beta-trisilicon tetranitride, defect pair of a C atom occupying a N lattice site and a C atom occupying a Si lattice site, charge -3, on the N site with 3 Si at 1.73 to 1.74 Å, atom: Si with 3 N at 1.72 to 1.75 Å and 1 C at 1.81 Å, 1.8 Å from the defect; PBEsol ΔSCF on r2SCAN geometries (remark: such values missed their lab check; the frozen core may make Si's shifts 10 to 20% too large); core-level Si 2p binding-energy shift (relative to the perfect crystal): -2.08 eV
Li adatom on a free-standing 1H-MoSe2 monolayer with two neighbouring V_Se2 column vacancies, top and bottom Se missing in each; rev-vdW-DF2 on r2SCAN+rVV10 geometries (remark: the same calculation in r2SCAN+rVV10 missed its lab check); binding energy (at its deepest site, against the free atom, positive if bound): 3.00 eV; energy relative to the free atom (at the transition state for passing through): -1.59 eV; energy relative to an adatom on the pristine sheet (at its deepest site): -1.60 eV; energy relative to an adatom on the pristine sheet (at the transition state for passing through): -0.19 eV
low-density amorphous InGaZnO4 (5.53 g/cm³), O atom (neighbours In at 2.07 Å (which has 5 O), In at 2.13 Å (6 O), In at 2.18 Å (6 O); 2.93 Å from the defect) at an O vacancy (charge +1; the missing O was bonded to 3 In and 1 Ga; nearest metals Ga at 1.8 Å, In at 2.3 Å, In at 2.5 Å, In at 2.7 Å and Ga at 3.3 Å); r2SCAN (remark: not checked against measurements; a learned potential made the glass; this form is never the stable one in HSE06); isotropic ¹⁷O hyperfine coupling: -65.7 MHz; principal ¹⁷O hyperfine value (smallest in size): -54.7 MHz; principal ¹⁷O hyperfine value (middle in size): -55.8 MHz; principal ¹⁷O hyperfine value (largest in size): -86.6 MHz
Ru at the coincidence interface of Cu(111) with Ta-terminated WC-type TaN(0001), one solute atom per 0.66 nm², matched at 4:3 surface cells, rotated by 30°, TaN strained by -0.6% and -0.6%; RPBE (remark: the same calculation in r2SCAN missed its lab check; an idealized interface, with no sites tried inside the TaN; the conductor would break within itself first); Rice-Wang change in the work of separation per solute atom (negative if embrittling) (solute on the Cu fracture surface): 1.15 eV